Simulation summary

At the MACE-MPA-0 (machine-learned potential) level, Ga$_2$Al$_2$AsSb$_3$ (#160) (remark: without LO-TO splitting) shows a highest zone-center phonon frequency of 324 cm-1.
According to PET-MAD-S 1.6 (machine-learned potential), Ti$_6$RuAlC$_4$ (#187) has a shear modulus (Hill average) of 98.47 GPa, a Young's modulus (Hill average) of 250.4 GPa, an elastic constant C11 of 346.5 GPa, an elastic constant C12 of 88.74 GPa, an elastic constant C13 of 110.9 GPa and an elastic constant C33 of 329.6 GPa.
According to GW (G0W0 from HSE06), Li$_2$H$_6$PtO$_6$ (#147) has a calculated smallest direct gap of 6.152 eV.
At the DFT (PBEsol) level, Li$_2$PtO$_3$ (#12) shows a static dielectric constant of 19.2.
At the HSE06 hybrid DFT level, Ag2Cu3Al2 (C2/m) shows a density of states within about 0.2 eV of the Fermi level of 0.225 states/eV per atom, a shear modulus (Hill average) of 41.08 GPa, a Young's modulus (Hill average) of 109.8 GPa, a Poisson's ratio (Hill average) of 0.337, a longitudinal speed of sound in a polycrystal of 4.673 km/s and a transverse speed of sound in a polycrystal of 2.320 km/s.
According to r2SCAN meta-GGA, Ga$_3$BP$_3$Sb (#38) has a density of 4.522 g/cm³, a mean distance to the nearest neighbour of 2.274 Å, a lattice constant a of 3.827 Å, a lattice constant b of 7.651 Å, a lattice constant c of 10.90 Å and a mean distance from the B site to its 4 nearest neighbours of 2.194 Å.
At the r2SCAN meta-GGA level, BeCuP (R-3m) (remark: without LO-TO splitting) shows a highest zone-center phonon frequency of 464 cm-1.
According to HSE06 hybrid DFT, HfZrTi$_2$As$_2$ (#107) (P = 10 GPa) has a density of states within about 0.2 eV of the Fermi level of 0.336 states/eV per atom.
At the AM05 level, Zn$_2$VO$_4$ (#227) shows a largest spin moment on one atom of 0.969 μB.
At the r2SCAN meta-GGA level, A15 Fe (Pm-3n) (+2.4% biaxial strain in the (001) plane) shows a density of 7.452 g/cm³, a mean distance to the nearest neighbour of 2.374 Å, a shortest distance from Fe to its first shell of neighbours of 2.265 Å, a longest distance from Fe to its first shell of neighbours of 2.855 Å and a strain normal to the (001) plane of -1.044 %. Experimentally, unstrained Fe (bc cubic, Im-3m) has a density of 7.86 g/cm³ (293 K).
According to OFR2, ZnTiO$_3$ (#36) (remark: doubtful) has a mean electron effective mass of 2.06 m_e.
At the HSE06+D3(BJ) level, TaPt$_2$S$_3$Se$_3$ (#156) (-2.4% uniaxial deformation along [1$\bar{1}$00]) shows a volume of 18.9 Å³/atom.